Computed values

Compound & System & Method & Result \\
\hline
the intermediate in the aqueous cleavage of the Ge-O bond of Ge(GeH3)2(OH)-OGeH3 (a cluster model of germanium's native oxide) by HCl & 3 further explicit waters, etchant at 1 mol/L, its parts already together, associative path; at this point: adduct & B3LYP-D4/C-PCM & interatomic distance r(Ge-O) for the bond to the departing group 2.060 Å; Ge–Cl distance to the incoming group 2.586 Å; bond angle between the newly attached and departing groups 171 degrees \\
the intermediate in the aqueous cleavage of the Ge-O bond of Ge(OH)3-OSiH3 (a cluster model of SiGe's oxide) by F⁻ & 4 further explicit waters, etchant at 1 mol/L, associative path; at this point: adduct & B3LYP-D4/C-PCM & interatomic distance r(Ge-O) for the bond to the departing group 1.864 Å; Ge–F distance to the incoming group 1.909 Å; bond angle between the newly attached and departing groups 179 degrees \\
first transition state in the aqueous cleavage of the Ge-O bond of Ge(OH)3-OSiH3 (a cluster model of SiGe's oxide) by acid hydrolysis with H3O⁺ & 4 further explicit waters, etchant at 1 mol/L, associative path; at this point: Ge-O forms & B3LYP-D4/C-PCM & interatomic distance r(Ge-O) for the bond to the departing group 1.789 Å; imaginary-mode frequency ν$_i$ (magnitude) 71 cm^-1; Ge···O distance for the bond being formed 2.740 Å; ∠(forming bond, bond to LG) 174 degrees \\
the first transition state in the aqueous cleavage of the Ge-O bond of Ge(GeH3)3-OH (a cluster model of germanium) by water & 3 further explicit waters, in pure water, associative path; at this point: Ge-O forms and 2 H transfers & B3LYP-D4/C-PCM & interatomic distance r(Ge-O) for the bond to the departing group 2.112 Å; imaginary-mode frequency ν$_i$ (magnitude) 352 cm^-1; Ge···O distance for the bond being formed 2.383 Å; ∠(forming bond, bond to LG) 171 degrees \\